First-principles data

- β-gallium(III) oxide (space group C2/m, No. 12), Mo on the Ga site (Mo_{Ga}), Ga sublattice position coordinated by 6 O atoms, mean separation 2.00 Å, total spin magnetization 1 μB (charge state +2), 2 μB (charge state +1): HISS (remark: the host also self-traps holes; such values missed their lab check) 0 K emission peak width (FWHM) for capture of a VBM hole by the +1 charge state 0.55 eV